1. NiCoFe4 (space group P2/m): MEAM (force field) (remark: doubtful: the cell and its end members may not have kept one structure) excess enthalpy over a mechanical mixture of I4/mmm Fe2Co and I4/mmm Fe2Ni -4.867 meV atom⁻¹
2. Ni3CoFe8 (space group C2/m): SevenNet-l3i5 (machine-learned potential) (remark: doubtful: the cell and its end members may not have kept one structure) excess enthalpy over a mechanical mixture of I4/mmm Fe2Co and I4/mmm Fe2Ni 8.996 meV atom⁻¹